Formula, Space group, Case, Theory, Remark, Axial component (A∥ − A_iso)/2 of the ¹⁹⁵Pt hyperfine tensor [MHz]
c-silicon, -, "Pt(Si)-O(i) complex, charge -1, spin 1/2, about Cs symmetry, nucleus: Pt with 4 Si at 2.29 to 2.34 Å, part of the defect and with the most spin", r2SCAN on HSE06 geometries, "transition-metal guests' couplings missed their lab check; sensitive to the k-mesh; rough, as it's sensitive to the k-mesh; the orbital term is left out, and may be large; in a test radical the isotropic part was over 25% off the all-electron value", 261
wurtzite gallium nitride, P63mc, "point defect Pt(Ga), charge 0, spin 3/2, about C3v symmetry, nucleus: Pt with 4 N at 2.09 to 2.10 Å, part of the defect and with the most spin", DD-PBE0 on HSE06 geometries, "transition-metal guests' couplings missed their lab check; the orbital term is left out, and may be large", 2.29